DFT results

With r2SCAN, we obtain for tetragonal Co2WTi3 (space group P4/mmm) a density of states within about 0.4 eV of the Fermi level of 0.882 states/eV per atom.